{"compound": "RuMoCN", "space_group": "#187", "system": "at 6 GPa", "method": "r2SCAN", "density of states within about 0.2 eV of the Fermi level [states/eV per atom]": 0.659}
{"compound": "NbTaCo₂", "space_group": "#123", "method": "revPBE", "remark": "doubtful", "density of states within about 0.2 eV of the Fermi level [states/eV per atom]": 0.622, "spin polarisation near the Fermi level [%]": 25.94}
{"compound": "B2 RuTi", "space_group": "Pm-3m", "method": "SCAN", "density of states within about 0.2 eV of the Fermi level [states/eV per atom]": 0.225, "mean Fermi velocity [10⁵ m/s]": 6.710}
{"compound": "TaPt₂Te₆", "space_group": "#12", "system": "at 4.5 GPa", "method": "rev-vdW-DF2", "density of states within about 0.2 eV of the Fermi level [states/eV per atom]": 0.503}